compound  space group  case  functional  result
MoHfO5  I4mm, tetragonal  at 7.5 GPa  PBEsol  ΔV/V_0 -5.524 %
Sn2Si  P3m1  -  LDA  lowest ω_opt(Γ) (< 0 if imaginary) 34.80 1/cm
NiCo7Fe2  P3m1, trigonal  -  SevenNet-l3i5 (machine-learned potential)  volume per atom 10.3 A^3/atom
AgCrSeTe  R3m  -  PBEsol  maximum spin magnetic moment on a single atom 2.951 μ_B